First-principles data

compound & space group & system & functional & remark & result \\
\hline
isolated Ta adatom on Ru(0001) under 3% biaxial tensile strain & - & - & r2SCAN+rVV10 & not checked against measurements & hopping diffusion barrier in the easiest direction 0.520 eV \\
extra lanthanum atom in porous organosilicate glass (SiCOH) with a 2:3 methyl-to-Si ratio & - & Fermi energy at midgap & r2SCAN & not checked against measurements; the glass is a bond-switching model; a higher charge may be more stable & most stable charge state 1 e \\
the reaction CH3CHC* → CH2CHC* + H* on Si-terminated Mo5Si3(110) & - & - & optB88-vdW//rev-vdW-DF2 & not checked against measurements & reaction energy (each species adsorbed separately) 0.01 eV \\
gas-phase dissociative ionization e⁻ + ZnEt(SMe) → ZnEt + SMe⁺ (rearranged) + 2 e⁻ & - & - & B2GP-PLYP-D3(BJ)//ωB97X-D3(BJ) & not checked against measurements & thermochemical threshold energy at 0 K 11.19 eV \\
a-InGaZnO$_4$ with 6.9 surface OH sites per nm² & - & band of the Ga-O stretch of OH bonded to Ga and Mo (one mode per cell) at the reacting site before the step O-MoO2Cl* + H2O → O-MoO2(OH)* + HCl (earlier: MoO2Cl2 binds at O-H and loses Cl as HCl), cell area 1.2 nm² & r2SCAN+rVV10 & one small patch, and a learned potential made the glass & mean length of the stretching bonds 1.856 Å; Cartesian force constant between the bond's two atoms (along the bond) 13.0 eV/Å² \\
monolayer H-MoSTe (Te-Mo-S from bottom to top) on monolayer MoSe$_2$ with AbA CaC stacking & - & anion positions in capital letters, lowest plane first, strained to remove the lattice mismatch & rev-vdW-DF2 with spin-orbit coupling & not checked against measurements & valence band maximum relative to the vacuum above (at 0.06 of the way from Γ to K) -6.145 eV; share of the valence band maximum on layer 1 from the bottom 2 %; share of the valence band maximum on layer 2 from the bottom 98 %; conduction band minimum relative to the vacuum above (at K) -5.395 eV; share of the conduction band minimum on layer 1 from the bottom 100 %; share of the conduction band minimum on layer 2 from the bottom 0.00 % \\
wurtzite AlN & - & Li$_{\mathrm{Al}}$-C$_{\mathrm{N}}$ pair, charge 0, spin 1/2, about Cs symmetry, nucleus: N with 4 Al at 1.88 to 1.92 Å, 3.3 Å from the atom with the most spin, mean of 2 alike & DD-PBE0 on HSE06 geometries & this charge is never the stable one & isotropic ¹⁴N hyperfine coupling a 4.23 MHz; axial ¹⁴N hyperfine coupling b (A∥ = a + 2b) 1.84 MHz; net spin on the atom (in its Voronoi cell) 0.032 electrons \\
clean GaAs(110) surface & - & C atom (bonded to 3 H and Si; one of 6 alike) of intact adsorbed SiMe3(NHSiMe3), adsorbed at a surface density of 0.74 × 10¹⁴ per cm² & r2SCAN ΔSCF on r2SCAN+rVV10 geometries & not checked against measurements & core-level C 1s binding-energy shift (relative to C bonded to 3 H and Si in gaseous SiMe3(NHSiMe3)) 0.07 eV; initial-state part of the C 1s shift (relative to C bonded to 3 H and Si in gaseous SiMe3(NHSiMe3)) 1.29 eV; final-state (screening) part of the C 1s shift (relative to C bonded to 3 H and Si in gaseous SiMe3(NHSiMe3)) -1.22 eV \\
a-Al$_3$O$_3$N & - & one triplet O2 molecule, at rest in the lowest-energy site of one cell, centered 2.18 Å from the nearest atom of the pristine glass, shortest contact O–Al 2.16 Å & r2SCAN+rVV10 & a learned potential made the glass; the search can miss sites where the gas takes an electron or reacts; the gas is partly an ion, which semilocal DFT favours; another electronic state may be lower & harmonic wavenumber of the guest with the glass held still (highest mode) 1390 cm-1; harmonic wavenumber of the guest with the glass held still (2nd highest mode) 360 cm-1; harmonic wavenumber of the guest with the glass held still (3rd highest mode) 310 cm-1; harmonic wavenumber of the guest with the glass held still (4th highest mode) 220 cm-1; harmonic wavenumber of the guest with the glass held still (5th highest mode) 170 cm-1; harmonic wavenumber of the guest with the glass held still (6th highest mode) 160 cm-1 \\
the reaction cyclo[C(CC)CCHCHCH]* → cyclo[C(CC)CCCHCH]* + H* on Al/Ru-terminated RuAl(110) & - & - & harmonic transition-state theory on RPBE//rev-vdW-DF2 & - & log10 of the forward rate constant in s⁻¹ (200 °C) 3.1; log10 of the forward rate constant in s⁻¹ (300 °C) 4.9; log10 of the forward rate constant in s⁻¹ (400 °C) 6.2; log10 of the backward rate constant in s⁻¹ (300 °C, per site at unit coverages) 5.9 \\
tetragonal SrTiO$_3$(001) (TiO$_2$ termination), clean at the outset, after O→F exchange of 9.9 O per nm² with 2 F per O removed & - & removal of one surface atom as SrF2(g), 1.21 nm² surface cell & rev-vdW-DF2//r2SCAN+rVV10 & not checked against measurements; a rebuilt layer, which a real surface needn't reach; an upper bound; the slab may be too thin & removal energy (at the easiest site found, with any ligands taken from the surface) 4.34 eV \\
α-cristobalite SiO2(101) with 4.9 single silanols per nm² & - & reaction O-WF5* + tBuOH → O-WF4(OtBu)* + HF (co-reactant's ligand exchange; following O-H* + WF6 → O-WF5* + HF; the grafted W is bonded to one O of the surface), 1.63 nm² cell & r2SCAN+rVV10 & - & highest occupied level of the slab (before the step, relative to vacuum) -8.51 eV; lowest unoccupied level of the slab (before the step, relative to vacuum) -5.16 eV; change in the cell's outward dipole (at the transition state, from the surface before the step) 0.28 e Å \\
gaseous NF2Br & - & name: bromodifluoroamine & binary-encounter-Bethe (BEB) theory on G0W0 levels//ωB97X-D3(BJ) & not checked against measurements & total electron-impact ionization cross section at 100 eV 7.70 Å²; total electron-impact ionization cross section at 200 eV 6.58 Å²; total electron-impact ionization cross section at 500 eV 4.11 Å²; total electron-impact ionization cross section at 1000 eV 2.56 Å² \\
first intermediate in the aqueous cleavage of the Si-N bond of Si(NHSiH3)2(NH2)-NHSiH3 (a cluster model of silicon nitride) by HF with H3PO4 & - & 3 further explicit waters, etchant at 1 mol/L, its parts already together, associative path; at this point: adduct & B3LYP-D4/C-PCM & - & Si-N distance (bond to the leaving group) 1.774 Å; Si-F distance (new bond) 1.741 Å; angle between the new bond and the bond to the leaving group 90 degrees \\
short-circuited CoSi$_2$/o-Hf$_{0.5}$Zr$_{0.5}$O$_2$/CoSi$_2$ heterostructure (polar Pca2_1 phase, Si-terminated electrodes, all layers (001)-oriented) & - & 8 cation planes thick, ordered alloy, fluorite-type CoSi2 strained to fit the film, abrupt single-domain model, polarization counted from cubic fluorite, with 1/2 O removed and 1/2 F added for each outermost cation at its top interface, polarized toward the top interface & TASK on r2SCAN+rVV10 geometries & not checked against measurements; the electrode is strained by up to 5.1% & shift of the top interface's electron barrier from the stoichiometric interface's 0.40 eV \\
cubic Ni$_3$Si & Pm$\bar{3}$m, cubic & I$_{\mathrm{i}}$, ground-state site, I source gas: I2 & RPBE on rescaled r2SCAN geometries & not checked against measurements; the lowest interstitial has a host atom off its site, which may take a high barrier to reach; the whole cell distorts with the interstitial, so it may depend much on the cell's size; the small cell strains the interstitial, raising its energy & solution energy (without zero-point energy) 7.18 eV; solution energy (with zero-point energy from r2SCAN) 7.20 eV \\
gas-phase formation of Si(OCH$_2$CH$_3$)(OCH$_3$)$_3$ and CH$_3$OH from Si(OCH$_3$)$_4$ and CH$_3$CH$_2$OH by protonolysis & - & - & PW6B95-D3(BJ)//ωB97X-D3(BJ) & - & reaction enthalpy at 298 K -2.1 kJ/mol \\
the reaction Ta(CH3O)5(NH3)* → Ta(CH3O)4(NH3)* + CH3O* on N-terminated ε-TaN(10-11) & - & - & optB88-vdW//rev-vdW-DF2 & the same calculation in rev-vdW-DF2 missed its lab check; the barrier may be too low, as DFT didn't follow the whole path & activation barrier from the adsorbed reactant 0.02 eV \\
reaction HCl* → Cl* + H* on Si-terminated PtSi(011) (axes b < a < c) precovered with 6.3 Cl per nm² & - & surface cell area 1.58 nm² & rev-vdW-DF2 & not checked against measurements; the layer rearranges into a higher form than its reference, and a lower one may exist; the surface itself rearranges & reaction energy (each species adsorbed separately) -0.05 eV \\
initially clean Si(111)-(2×2) adatom–rest-atom surface after adsorption of 5.2 I atoms per nm² & - & removal of one surface atom as SiI(g), 1.53 nm² surface cell & HSE06//r2SCAN+rVV10 & not checked against measurements; a rebuilt layer, which a real surface needn't reach; an upper bound & removal energy (at the easiest site found, with any ligands taken from the surface) 3.53 eV \\
amorphous indium-zinc oxide (1:3 In:Zn) & - & O atom (bonded to 1 In and 3 Zn at 1.96 to 2.22 Å), pristine, quenched model 5 & LAK on r2SCAN geometries & such values missed their lab check; a learned potential made the glass; the sign means little, as η is near 1 & quadrupole coupling C_Q of ¹⁷O 1.73 MHz \\
interstitial C near the interface of nitrided SiO2 on the polar faces of 4H-SiC & - & 0.6 Å into the amorphous SiO2 from interface 2, the C face, (000-1), of 4H-SiC against nitrided SiO2, bonded to 1 C + 3 Si at charge +2, bonded to 1 C + 2 Si at charge -4 & TASK & one site in one model; a metastable level in HSE06; its depth differs with its charge; the same calculation in HSE06 missed its lab check & transition level above valence band of 4H-SiC (+2/+1) 0.34 eV \\
gas-phase ligand exchange between MoOF$_4$ and SiH$_2$I$_2$ to form MoOF$_3$I and SiH$_2$FI & - & - & transition-state theory with Eckart tunneling on PBE0-D3(BJ)//ωB97X-D3(BJ) & not checked against measurements; part of the path wasn't followed, so the barrier may be higher & log10 of the rate constant in cm³ molecule⁻¹ s⁻¹ (100 °C, high-pressure limit) -21.8; log10 of the rate constant in cm³ molecule⁻¹ s⁻¹ (200 °C, high-pressure limit) -20.4; log10 of the rate constant in cm³ molecule⁻¹ s⁻¹ (300 °C, high-pressure limit) -19.4; log10 of the rate constant in cm³ molecule⁻¹ s⁻¹ (400 °C, high-pressure limit) -18.7 \\
pristine Rh(111) & - & ordered monolayer of the amine C4H11N (R-NH2 → RNH2*, R = butyl), areal density 4.6 nm⁻², 2-molecule supercell & BEEF-vdW on rev-vdW-DF2 geometries & this kind of calculation missed its lab check; such changes were mostly too negative & change in work function on coating -3.02 eV \\